Simulation summary

compound & symmetry & case & lab value & functional & remark & result \\
\hline
monoclinic Ir₂Pd₄Ge₂Si & Pm & - & - & DFT (r2SCAN) & doubtful: it includes the strain energy of another functional's geometry & E_f -0.43 eV per atom \\
cubic Ba₂RuTaO₆ & Fm3̄m & - & - & DFT (r2SCAN) & - & average volume per atom 13.4 Å³/atom \\
Bi6SSe4Te4 & - & sheet & - & DFT (LDA) & doubtful: it includes the strain energy of another functional's geometry & E_f -0.29 eV per atom \\
monoclinic In₃GaP₂As₂ & Cm & -1% [010] uniaxial strain & - & HSE06@PBE & - & calculated energy gap 0.83 eV \\
tetragonal PbTiO₃ & P4mm & - & a = 3.905, c = 4.152 Å (tetragonal, 298 K), density 7.999 g/cm³ (tetragonal, single crystal) & DFT (PBEsol) & - & unit cell dimension a 3.874 Å; c-axis lattice parameter 4.197 Å; crystal density 7.989 g cm⁻³; mean NN distance 1.998 Å; shortest Pb nearest-neighbour distance 2.507 Å; longest Pb–X distance (X = first-shell neighbor) 2.782 Å \\
rhombohedral CdHgSSe & R3m & +0.8% [0001] uniaxial strain & - & DFT (PBEsol) & without LO-TO splitting & highest optical phonon frequency at Γ 254 cm-1 \\
orthorhombic WMnO₄ & Cmmm & - & - & DFT (PBE) & - & magnetic moment per atom 0.73 μB/atom \\
Mn3Co3GaGe & P4mm & - & - & DFT (r2SCAN) & - & magnetic moment per atom 1.58 μB/atom \\